DFT results

Calculations on AlLuSe3 (C2/m) with MACE-MPA-0 (machine-learned potential) yield a formation energy of -1.27 eV per atom.
Calculations on CLaOSc (R3m) with DFT (PBEsol) yield a formation energy of -1.58 eV per atom.
Calculations on BrCuMgP (P4/mmm) with DFT-LDA yield a formation energy of -0.35 eV per atom.
With PBE+U, we obtain for F6Li2NaNi (P21/c) a formation energy of -2.66 eV per atom.